| Crystal | System | Functional | Remark | Ir 4f7/2 binding energy (referenced to the Fermi level, calibrated to one measured line) [eV] | E$_{B}$(Ir 4f7/2) − E$_{B}$(substrate Ir 4f7/2) [eV] |
|---|---|---|---|---|---|
| bare Ir(111) | surface Ir atom (bonded to 9 Ir, and to W of the adsorbate; 0.1 Å above the adsorbate-free surface's top heavy atom) beside the adsorbed product of the step WCl5 → WCl4* + Cl*, coverage 0.98 per nm² | RPBE ΔSCF on r2SCAN+rVV10 geometries | its lab check passed, but had no case like this; the product may have lower forms | 60.79 | -0.02 |